Task: estimate the r²SCAN ΔSCF on HSE06 geometries result for an O atom (bonded to 1 Si at 1.65 Å and 2 Ga at 1.91 to 2.19 Å; 4.8 Å from the defect's centre; 0.8 Å into the amorphous SiO2 from the interface) at an N vacancy (charge +3; 3.4 Å into the GaN from the interface) in a stack of SiO$_{2}$/GaN(1$\bar{1}$00) stack (remark: atoms' shifts narrowly missed their lab check; one small model of the interface; not converged with the cell's size).
Answer: core-level O 1s binding-energy shift (relative to the mean line inside the amorphous SiO2 without the defect) 0.62 eV

Q: What does r²SCAN give for the complex formed by a N self-interstitial and Al-site Y in wurtzite AlN (net charge -1 e)?
A: The Bader charge of N (one atom 3.0 Å from the defect's centre) is -2.30 e, the Bader charge of N (mean over 2 atoms 3.1 Å from the defect's centre) is -2.39 e, the Bader charge of N (one atom 3.5 Å from the defect's centre) is -2.39 e, the Bader charge of Al (one atom 3.5 Å from the defect's centre) is 2.40 e, the Bader charge of Al (one atom 3.8 Å from the defect's centre) is 2.39 e and the Bader charge of N (mean over 3 atoms 3.9 Å from the defect's centre) is -2.40 e.

Task: estimate the HSE06 on r²SCAN geometries result for an In atom (with a share of the trapped electrons; neighbours O at 2.13, 2.21, 2.28 and 2.31 Å; nearest metal Ga at 2.60 Å; 1.92 Å from the defect) at an O vacancy with one H 3.2 Å away (charge -1; as H on metal; the missing O was bonded to 2 In, 1 Ga and 1 Zn; the metals nearest to the vacant site are Ga at 1.5 Å, In at 1.9 Å, In at 2.1 Å, Ga at 3.7 Å and In at 3.8 Å) in In-Ga-Zn oxide (amorphous, 4:1:1 metal atomic ratio) (remark: such values missed their lab check, which had only other elements; a learned potential made the glass; it may ionize in a larger cell; metals trap two of the electrons, and in HSE06 such forms are almost never as stable as charge +1; includes a lasting rearrangement of the glass; the sign means little, as η is near 1).
Answer: quadrupole coupling C_Q of ¹¹⁵In -276 MHz and field-gradient asymmetry η 0.99

Task: estimate the HISS result for the complex formed by an O-site vacancy and O-site N in monoclinic HfO$_{2}$ (P2$_{1}$/c, No. 14) (O sites: CN = 4 to Hf, d$_{avg}$ = 2.20 Å, and CN = 3 to Hf, d$_{avg}$ = 2.08 Å, M = 1 μB (q = +2), 0 μB (q = +1), metastable at q = +2) (remark: one charge is never the lowest (negative U); such values missed their lab check).
Answer: emission width at 0 K (electron capture at charge +2) 0.54 eV

Task: estimate the optB86b-vdW on r²SCAN geometries result for Au diffusion by exchange with a vacancy in NbAl$_{3}$ (I4/mmm, No. 139) (substituting for Al, as a complex with a vacant Al site) (remark: the same calculation in r2SCAN missed its lab check).
Answer: activation energy of diffusion at a fixed vacancy concentration 1.69 eV

Q: What does r²SCAN+rVV10//rev-vdW-DF2 give for the reaction H2O* + Cl* → HCl* + OH* on Al/Ru-terminated RuAl(110) (remark: the same calculation in rev-vdW-DF2 missed its lab check; the slab's lower magnetic state isn't used)?
A: The activation barrier from the separately adsorbed reactants is 0.97 eV.

Task: estimate the rev-vdW-DF2 result for the reaction CH2C* → CH2* + C* on Si-terminated tetragonal MoSi2(112) (remark: this method missed its lab check; the surface itself rearranges; the saddle has no imaginary mode on a rigid slab).
Answer: activation barrier from the adsorbed reactant 1.35 eV

Task: estimate the optB86b-vdW on r²SCAN geometries result for Ir migration by the vacancy mechanism in V2AlC (P63/mmc) (on Al's site, paired with a vacancy of Al) (remark: the same calculation in r2SCAN missed its lab check).
Answer: activation energy of diffusion at a fixed vacancy concentration 1.10 eV

Q: What does r²SCAN give for Ni$_{3}$Sn$_{4}$ (C2/m, No. 12) (Ni$_{3}$Sn$_{4}$ prototype, axes b < c < a, β = 105°, pulled along [001] with the remaining stresses relaxed to zero)?
A: The transverse strain (perpendicular to the load and to [010], at 11.2% tensile strain) is -1.9 % and the transverse strain (perpendicular to the load and to [010], at 12.5% tensile strain) is -2.9 %.

Task: estimate the ωB97M-V//ωB97X-D3(BJ) result for the gas-phase ion-pair formation e⁻ + CuF(hfac) → Cu(hfac)⁺ + F⁻ + e⁻ (hfac: hexafluoroacetylacetonato) (remark: not checked against measurements).
Answer: thermochemical threshold energy at 0 K 9.21 eV

Task: estimate the DD-PBE0 on HSE06 geometries result for the complex formed by a C self-interstitial and Si-site vanadium in 4H-SiC (4H polytype, charge +1, spin 1, on the quasi-cubic site of Si, about C3v symmetry, nucleus: Si with 4 C at 1.86 to 1.92 Å, 3.93 Å from the atom with the most spin, mean of 3 alike) (remark: the ground state is unsure; the isotropic part lacks core polarization).
Answer: isotropic ²⁹Si hyperfine coupling a -12.2 MHz and axial ²⁹Si hyperfine coupling b (A∥ = a + 2b) -1.80 MHz

Task: estimate the HSE06 on r²SCAN geometries result for an H atom (neighbours Ga at 1.59 Å (which has 3 O), Zn at 1.78 Å (3 O); nearest O at 2.15 and 2.53 Å) at an O vacancy with one H 3.4 Å away (charge 0; as H on metal; the missing O was bonded to 1 In, 2 Ga and 1 Zn; the metals nearest to the vacant site are In at 1.8 Å, Zn at 2.0 Å, Ga at 2.5 Å, Ga at 3.2 Å and Ga at 3.3 Å) in In-Ga-Zn oxide (amorphous, 1:2:1 metal atomic ratio) (remark: a learned potential made the glass; this form is never the stable one in HSE06).
Answer: net s spin on the atom (in its PAW sphere) -0.001 electrons

Task: estimate the PBEsol result for orthorhombic antipolar ZrO$_{2}$ (space group No. 61, Pbca) containing uncompensated oxygen vacancies on 3.12% of the O sublattice (epitaxially constrained to the polar phase's 0% biaxially strained (001) plane, in its own most stable orientation, Zr$_{32}$O$_{62}$ cell) (remark: not checked against measurements).
Answer: energy relative to the polar Pca21 film -13.9 meV per formula unit

Q: What does r²SCAN give for a Σ5 (210)[001] symmetric tilt boundary in fcc Cu containing interstitial B (B at one atom per 0.14 nm² of GB, loading along the GB normal at 0 K, no Poisson relaxation, 30-site bicrystal cell, narrowest dimension 3.6 Å, GB separation 12 Å, strain from clean bicrystal length L$_{0}$, σ > 0 in tension)?
A: The normal stress (at 0% strain) is -4.0 GPa, the normal stress (at 3% strain) is 2.7 GPa, the normal stress (at 6% strain) is 8.3 GPa, the normal stress (at 9% strain) is 12.9 GPa, the normal stress (at 12% strain) is 16.1 GPa and the normal stress (at 15% strain) is 18.3 GPa.

Task: estimate the rev-vdW-DF2 result for an ordered monolayer of the phosphonic acid C11H25O3P (R-PO(OH)2 → RPO3H* + ½ H2, R = undecyl) on clean NiAl(110) surface (areal density 4.33 nm⁻², 1-molecule supercell) (remark: this kind of calculation missed its lab check; such changes were mostly too negative).
Answer: change in work function on coating -1.89 eV

Task: estimate the PBEsol result for W$_{5}$Si$_{3}$ (I4/mcm, No. 140) (W$_{5}$Si$_{3}$-type phase, under pure shear stress on (110) along [001]).
Answer: true shear stress (at 21% shear strain) 14.9 GPa, true shear stress (at 24.5% shear strain) 15.8 GPa, true shear stress (at 26.2% shear strain) 15.8 GPa and true shear stress (at 28% shear strain) -0.71 GPa

Q: What does r²SCAN give for the recoil ejection of Pt from the surface of bare Pt(110) (kick along the outward normal to the Pt atom, which has 7 Pt-Pt bonds to the surface and is outermost, 0.87 nm² cell at 0 K) (remark: this method missed its lab check on differences between elements' cohesive energies; r2SCAN probably overstates the slab's magnetism)?
A: The frozen-atom removal energy (to take neutral Pt far away with every atom frozen) is 6.08 eV.

Q: What does G0W0@ωB97X-D3(BJ)//ωB97X-D3(BJ) give for gaseous SiHF2 (name: difluorosilyl radical) (remark: not checked against measurements)?
A: The binding energy of occupied level 1 (counted from the highest, with levels of like energy grouped) is 9.9 eV, the binding energy of occupied level 2 (counted from the highest, with levels of like energy grouped) is 14.3 eV, the binding energy of occupied level 3 (counted from the highest, with levels of like energy grouped) is 14.9 eV, the binding energy of occupied level 4 (counted from the highest, with levels of like energy grouped) is 15.9 eV, the binding energy of occupied level 5 (counted from the highest, with levels of like energy grouped) is 16.3 eV and the binding energy of occupied level 6 (counted from the highest, with levels of like energy grouped) is 16.7 eV.

Q: What does TASK give for interstitial H near the interface of pseudomorphic Al0.5Ga0.5N on GaN(0001) (2.7 Å into the GaN from interface 1, the Ga face, (0001), of GaN against Al0.5Ga0.5N, bonded to 1 N at charge +1, bonded to 3 Ga at charge -1) (remark: one site in one model; a metastable level in HSE06; the same calculation in HSE06 missed its lab check)?
A: The transition level above valence band of GaN (0/-1) is 1.48 eV.

Q: What does LDA + Landauer transport give for the Co-decorated Σ3(111)/[1$\bar{1}$0] coherent twin GB in fcc-Rh (replacing Rh, 1.33 solute atoms per nm²) (remark: the same calculation in r2SCAN missed its lab check on pure metals' clean boundaries; what a magnetic solute adds depends strongly on the functional; may not be converged)?
A: The specific resistance added to the clean boundary's is 0.0284 fΩ m², the specific resistance is 0.106 fΩ m², the mean electron reflection probability is 18.9 % and the Landauer conductance per area is 1.787 ×10¹⁵ S/m².

Task: estimate the rev-vdW-DF2//r²SCAN+rVV10 result for HBr adsorbate on β-phase Si$_{3}$N$_{4}$(0001) with 6.0 Cl and 6.0 NH per nm² (adsorbed as the whole molecule, 0.67 per square nanometre) (remark: not checked against measurements).
Answer: adsorption energy (negative if bound) -0.15 eV

Q: What does PBEsol give for interstitial Br in hexagonal La2O3 (P-3m1) (in the lowest form on its migration path) (remark: not checked against measurements)?
A: The lowest principal value of the elastic dipole (positive if it expands the crystal) (charge +1, Fermi level at the valence band top) is 22.2 eV, the middle principal value of the elastic dipole (positive if it expands the crystal) (charge +1, Fermi level at the valence band top) is 26.8 eV and the highest principal value of the elastic dipole (positive if it expands the crystal) (charge +1, Fermi level at the valence band top) is 30.2 eV.

Task: estimate the r²SCAN-D4/SMD//B3LYP-D4 result for aqueous-phase scission of the silicon–oxygen bond in Si(OSiH$_{3}$)F$_{2}$-OSiH$_{3}$ (a molecular model for SiO$_{2}$) by the OH⁻ ion (no further explicit waters, etchant at 1 mol/L, associative path) (remark: this method missed its lab check; with so few waters the barrier may be far off).
Answer: Gibbs energy barrier at 25 °C (largest rise from the reactants or any minimum reached first) 67.0 kJ/mol and log10 of the Eyring rate per bond in s⁻¹ (25 °C, 1 mol/L of etchant) 1.1

Task: estimate the optB88-vdW on rev-vdW-DF2 geometries result for an ordered monolayer of the amine C12H27N (R-NH2 → RNH2*, R = dodecyl) on clean TiC(100) surface (areal density 3.57 nm⁻², 1-molecule supercell) (remark: not checked against measurements; noisy by about 0.05 eV).
Answer: work function of the uncoated surface 4.71 eV